{"formula": "neutral Hg atom interacting with a neutral Pb atom in vacuum", "case": "unrestricted formalism, lowest electronic state obtained", "xc": "scalar-relativistic Hartree-Fock", "remark": "unlike r2SCAN's", "number of unpaired electrons (nα − nβ) at r = 0.6 Å": 4}
{"formula": "the gas-phase protolysis HfI4 + N2H4 → Hf(NH2NH)I3 + HI", "xc": "transition-state theory with Eckart tunneling on PBE0-D3(BJ)//ωB97X-D3(BJ)", "remark": "the same calculation in ωB97M-V missed its lab check on rates", "log10 of the high-pressure-limit rate constant (cm³ molecule⁻¹ s⁻¹) at 100 °C": -11.9, "log10 of the high-pressure-limit rate constant (cm³ molecule⁻¹ s⁻¹) at 200 °C": -12.3, "log10 of the high-pressure-limit rate constant (cm³ molecule⁻¹ s⁻¹) at 300 °C": -12.5, "log10 of the high-pressure-limit rate constant (cm³ molecule⁻¹ s⁻¹) at 400 °C": -12.6}
{"formula": "vanadium disilicide", "sg": "P6_222", "case": "unsupported nanowire of diameter 0.65 nm with its axis along [2-1-10], made, V4Si8 per period, 12 atoms in total", "xc": "r2SCAN meta-GGA", "remark": "not checked against measurements; partly reconstructed from the ideal cut; magnetic here, unlike the bulk, perhaps spuriously", "per-atom excess energy E_exc vs. bulk (0 K) [eV atom⁻¹]": 1.018, "excess energy normalized by the nominal surface area at 0 K [J/m^2]": 2.12}
{"formula": "slab of hexagonal wurtzite Al0.67Sc0.33N(0001) in contact on both sides with the (0001) surface of short-circuited ruthenium electrodes", "case": "6 cation planes thick, ordered alloy with zigzag chains of the rarer cation, hcp Ru strained to fit the film, abrupt single-domain model, at the interface that the polarization points away from", "xc": "r2SCAN+rVV10", "remark": "not checked against measurements", "surface density of contacts between the film's N and the electrode's Ru [per nm²]": 16.9, "d_min(N_film–Ru_electrode) [Å]": 2.06, "interatomic distance averaged over N(film)···Ru(electrode) contacts [Å]": 2.29, "surface density of contacts between the film's Al and the electrode's Ru [per nm²]": 13.3, "d_min(Al_film–Ru_electrode) [Å]": 2.69, "interatomic distance averaged over Al(film)···Ru(electrode) contacts [Å]": 2.91}